PET-OMat-S (machine-learned potential) gives CaBa<sub>4</sub>Te<sub>5</sub> (I4/mmm, #139) a wavenumber of the lowest-lying optical phonon at the Brillouin zone centre (negative if imaginary) of 25.56 cm^-1. GFN1-xTB (tight binding) predicts that Al<sub>2</sub>Ga<sub>2</sub>P<sub>3</sub>Sb (C2, #5) (P = 3 GPa) has a wavenumber of the lowest-lying optical phonon at the Brillouin zone centre (negative if imaginary) of 63.55 cm^-1. PBEsol gives Ga<sub>2</sub>Ca<sub>3</sub>O<sub>6</sub> (I4/mmm, #139) (P = 6 GPa) a wavenumber of the lowest-lying optical phonon at the Brillouin zone centre (negative if imaginary) of 89.35 cm^-1, a mean clamped-ion dielectric constant of 4.070, a n<sub>∞</sub> (orientational average) of 2.017 and a Δn (n<sub>e</sub> − n<sub>o</sub>) of -0.043. PBEsol gives In<sub>2</sub>Ga<sub>2</sub>P<sub>3</sub>Bi (R3m, #160) (remark: metallic, and in good metals electrons carry most of the heat; the lattice part leaves out scattering by electrons, so may be too high) a wavenumber of the lowest-lying optical phonon at the Brillouin zone centre (negative if imaginary) of 31.17 cm^-1, an orientation-averaged phonon thermal conductivity at 300 K of 8.515 W/m·K, a κ<sub>ph</sub>(300 K) perpendicular to the c axis of 10.82 W/m·K and an isotropic average of the lattice thermal conductivity tensor at 300 K in the absence of isotopic disorder of 8.574 W/m·K.